Simulation summary

Rb2CePuSe4 in P2/m / r2SCAN+rVV10 / closest Pu–Se contact distance 2.95 angstrom / closest Ce–Se contact distance 2.99 angstrom / closest Rb–Se contact distance 3.42 angstrom
Ag2Au2Zn7 in C2/m / r2SCAN / closest Au–Zn contact distance 2.70 angstrom / closest Ag–Zn contact distance 2.72 angstrom
CsKAl2Cl8 in R-3 / r2SCAN+rVV10 / closest Al–Cl contact distance 2.14 angstrom / closest K–Cl contact distance 3.13 angstrom / closest Cs–Cl contact distance 3.58 angstrom
Pb2HgCl6 in Pnnm / r2SCAN+rVV10 / closest Hg–Cl contact distance 2.61 angstrom / closest Pb–Cl contact distance 2.84 angstrom
Rb3Y3NpO8 in R-3m / r2SCAN+U / closest Np–O contact distance 2.26 angstrom / closest Y–O contact distance 2.30 angstrom / closest Rb–O contact distance 2.96 angstrom
Zr3Ti3Ge2P in P-62m / r2SCAN / closest Ti–P contact distance 2.51 angstrom / closest Ti–Ge contact distance 2.71 angstrom / closest Zr–P contact distance 2.79 angstrom
RaTc2O8 in C2/m / r2SCAN / closest Tc–O contact distance 1.70 angstrom / closest Ra–O contact distance 2.83 angstrom
Cs2NaPuF6 in Fm-3m / r2SCAN+U / closest Pu–F contact distance 2.29 angstrom / closest Na–F contact distance 2.31 angstrom / closest Cs–F contact distance 3.25 angstrom
Ti3Rh2Ir in P4/mmm / r2SCAN / closest Ti–Rh contact distance 2.65 angstrom / closest Ti–Ir contact distance 2.69 angstrom
Mo3Zn3N in Fd-3m / r2SCAN / closest Mo–N contact distance 2.13 angstrom / nearest-neighbour Zn–Zn distance 2.44 angstrom
NbMoB2 in Pmc21 / r2SCAN / nearest-neighbour B–B distance 1.86 angstrom / closest Mo–B contact distance 2.34 angstrom / closest Nb–B contact distance 2.37 angstrom
RbKThCl6 in P-31c / r2SCAN+rVV10 / closest Th–Cl contact distance 2.69 angstrom / closest K–Cl contact distance 3.11 angstrom / closest Rb–Cl contact distance 3.25 angstrom
Cu4Au3 in Immm / r2SCAN / nearest-neighbour Cu–Cu distance 2.58 angstrom / closest Cu–Au contact distance 2.65 angstrom
Sc3Ru2PdSn3 in P-62m / r2SCAN / closest Pd–Sn contact distance 2.73 angstrom / closest Ru–Sn contact distance 2.74 angstrom / closest Sc–Ru contact distance 2.89 angstrom
NiIr2Ge4 in C2/m / r2SCAN / closest Ni–Ge contact distance 2.38 angstrom / closest Ir–Ge contact distance 2.40 angstrom
Sc2RuGeSi in C2/m / r2SCAN / closest Ru–Si contact distance 2.33 angstrom / closest Ru–Ge contact distance 2.57 angstrom / closest Sc–Si contact distance 2.76 angstrom / closest Sc–Ge contact distance 2.79 angstrom